{"formula": "face-centered cubic palladium", "xc": "RPBE", "second-order elastic constant C44 [GPa]": 56.98, "ν_H": 0.380, "polycrystalline P-wave velocity [km s⁻¹]": 4.219, "isotropic aggregate V_S [km s⁻¹]": 1.858, "Debye temperature Θ_D from the average sound velocity [K]": 249.0, "expt.": "C44 = 71.7 GPa (single crystal), Poisson's ratio = 0.393 (polycrystal, static optical interferometry), longitudinal speed of sound = 4540 m/s (fcc, 293 K), transverse speed of sound = 2.005 km/s (cubic, 0 K), Debye temperature = 275 K"}
{"formula": "Fe2Co3Ni3", "sg": "R-3m", "xc": "EAM (force field)", "second-order elastic constant C44 [GPa]": 39.63}
{"formula": "GeSi13", "sg": "R3m", "xc": "MACE-MPA-0 (machine-learned potential)", "second-order elastic constant C44 [GPa]": 42.12, "ν_H": 0.261, "empirical-model Hv [GPa]": 7.288, "polycrystalline P-wave velocity [km s⁻¹]": 7.701, "isotropic aggregate V_S [km s⁻¹]": 4.378, "Debye temperature Θ_D from the average sound velocity [K]": 528.4}
{"formula": "SnSrNb2O6", "sg": "P4/mmm", "xc": "MACE-MPA-0 (machine-learned potential)", "second-order elastic constant C44 [GPa]": 26.07, "ν_H": 0.373, "polycrystalline P-wave velocity [km s⁻¹]": 6.527, "isotropic aggregate V_S [km s⁻¹]": 2.933, "Debye temperature Θ_D from the average sound velocity [K]": 411.5}
{"formula": "AgPdMn2As2", "sg": "P-4m2", "xc": "SevenNet-l3i5 (machine-learned potential)", "remark": "not the ground state", "second-order elastic constant C44 [GPa]": 4.66, "ν_H": 0.437}
{"formula": "ordered InSe0.875S0.125", "sg": "P3m1", "xc": "MACE-MPA-0+D3(BJ) (machine-learned potential)", "second-order elastic constant C44 [GPa]": 9.40, "ν_H": 0.269}
{"formula": "ordered MnGa0.5Al0.5Sn", "sg": "P4mm", "xc": "MACE-MPA-0 (machine-learned potential)", "second-order elastic constant C44 [GPa]": 41.05, "ν_H": 0.253, "polycrystalline P-wave velocity [km s⁻¹]": 4.142, "isotropic aggregate V_S [km s⁻¹]": 2.382, "Debye temperature Θ_D from the average sound velocity [K]": 301.5}
{"formula": "ordered LaGa0.5Al0.5O3", "sg": "R-3", "xc": "MACE-MPA-0 (machine-learned potential)", "second-order elastic constant C44 [GPa]": 86.85}
{"formula": "Ba3Sc2S6", "sg": "I4/mmm", "xc": "PET-OMAD-S (machine-learned potential)", "second-order elastic constant C44 [GPa]": 17.51}
{"formula": "FeCoB2", "sg": "I-4m2", "xc": "PET-OMat-S (machine-learned potential)", "second-order elastic constant C44 [GPa]": 168.3}
{"formula": "In2TeSe", "sg": "R3m", "xc": "PET-OMat-S+D3(BJ) (machine-learned potential)", "second-order elastic constant C44 [GPa]": 11.21, "ν_H": 0.265}
{"formula": "Sn3S5Se", "sg": "P3m1", "xc": "PET-OMat-S+D3(BJ) (machine-learned potential)", "second-order elastic constant C44 [GPa]": 7.58, "ν_H": 0.280}
{"formula": "NaYPb2O6", "sg": "P4/mmm", "xc": "SevenNet-l3i5 (machine-learned potential)", "second-order elastic constant C44 [GPa]": 29.96, "ν_H": 0.331, "polycrystalline P-wave velocity [km s⁻¹]": 4.991, "isotropic aggregate V_S [km s⁻¹]": 2.506, "Debye temperature Θ_D from the average sound velocity [K]": 339.4}
{"formula": "ordered Ta0.75Nb0.25Co2", "sg": "P3m1", "xc": "PET-OMat-S (machine-learned potential)", "second-order elastic constant C44 [GPa]": 76.34, "ν_H": 0.297, "polycrystalline P-wave velocity [km s⁻¹]": 5.309, "isotropic aggregate V_S [km s⁻¹]": 2.851, "Debye temperature Θ_D from the average sound velocity [K]": 406.8}
{"formula": "fcc gold", "xc": "RPBE", "second-order elastic constant C44 [GPa]": 33.44, "expt.": "C44 = 42 GPa (cubic, single crystal, 296.5 K)"}
{"formula": "ordered HgS0.5Se0.5", "sg": "P3m1", "xc": "LDA", "remark": "doubtful", "second-order elastic constant C44 [GPa]": 12.56, "ν_H": 0.386, "polycrystalline P-wave velocity [km s⁻¹]": 3.148, "isotropic aggregate V_S [km s⁻¹]": 1.356, "Debye temperature Θ_D from the average sound velocity [K]": 153.2}